First-principles data

α-quartz SiO2 (space group P3121), (0001) surface, 9.2 Å film by r²SCAN => ionization energy 8.8 eV; vs observed: SiO2 (amorphous): ionisation energy = 9.4 eV